OFR2 gives BiCsSeS (space group Cm) (remark: doubtful: it includes the strain energy of another functional's geometry) an E_mix (ref. CsBiSe2 and CsBiS2, both R3m) of 5.675 meV/atom.